| Compound | System | Method | Remark | C_Q (e²qQ/h) of ¹⁷O [MHz] |
|---|---|---|---|---|
| low-density amorphous structure of InGaZnO<sub>4</sub> at 5.24 grams per cubic centimetre | O atom (bonded to 2 In, 1 Ga and 1 Zn; 3.69 Å from the defect) at interstitial H (charge +1; as a hydroxyl; nearest metals In at 2.6 Å, In at 2.7 Å, Ga at 3.0 Å, Ga at 3.1 Å and Zn at 3.1 Å) | HSE06 on r2SCAN geometries | such values missed their lab check; a learned potential made the glass | 2.02 |